formula & space group & system & functional & remark & average electron effective mass [m0] & measured \\
\hline
Sn3Ge3N8 & C2 & - & r2SCAN meta-GGA & - & 0.14 & - \\
Cd₃BeS₂Se₂ & P3m1 & - & GGA-PBE & - & 0.13 & - \\
GaSc₄InN₆ & C2/m & - & GGA-PBE & - & 0.42 & - \\
GeSi₅C₆ & P3m1 & - & GGA-PBEsol & - & 0.46 & - \\
CdF2 & P42/mnm & +2.4% biaxial strain in the (001) plane & r2SCAN meta-GGA & - & 0.45 & unstrained CdF2 (Fm-3m): electron mass 0.4 m_e \\
Ba₂SrTi₃O₉ & P3m1 & - & GGA-PBE & - & 1.32 & - \\
Zn₂SnO₄ & Pbam & +1% biaxial strain in (001), no Poisson relaxation & LAK & - & 0.22 & unstrained Zn2SnO4 (Fd-3m): electron mass 0.23 m_e \\
Ba₂Bi₂O₅ & P2₁/c & - & r2SCAN meta-GGA & - & 0.59 & - \\
In₈TeSSe₆ & Cm & -1.6% equibiaxial strain in (100) & r2SCAN+D3(BJ) & - & 0.14 & - \\
K₂AgBi & Cmcm & +1.5% strain applied along the [100] axis & GLLB-SC & - & 0.21 & - \\
AlBN₂ & P-4m2 & -1.2% equibiaxial strain in (001) & DFT-LDA & - & 0.42 & - \\
YLaAl2O6 & P-3m1 & - & revPBE & - & 0.41 & - \\
SrPbHfTiO₆ & Pmmm & - & DFT-LDA & - & 0.66 & - \\
Mg₂TiO₄ & P4₁22 & -4.5% biaxial strain in (001), no Poisson relaxation & GGA-PBE & - & 2.27 & - \\
ScInGaN₃ & P3m1 & -1.6% equibiaxial strain in (10-10) & GGA-PBEsol & doubtful & 0.38 & - \\
BAl2N3 & Immm & - & GGA-PBE & doubtful & 0.74 & - \\
Li6F5Br & P2/m & at 6 GPa & rev-vdW-DF2 & - & 0.80 & - \\
BaSrHf₂O₆ & Pmm2 & - & GGA-PBE & - & 0.49 & - \\
TiSi₂GeO₈ & P-1 & under 12 GPa pressure & GGA-PBEsol & doubtful & 2.02 & - \\
Mg₃ZnS₄ & C2/m & +2.4% biaxial strain in (010), no Poisson relaxation & DFT-LDA & - & 0.31 & - \\
GeSi5N8 & Pm & -3% biaxial strain in the (001) plane & GGA-PBE & doubtful & 0.80 & - \\
LiCuMn₂O₄ & P-1 & - & GGA-PBE & doubtful: the gap is so narrow that the bands may be inverted & 0.79 & - \\
BiPO₄ & Cmcm & - & LAK & - & 0.57 & - \\
Pb2MgSe2Te & P-3m1 & - & DFT-LDA & - & 0.20 & - \\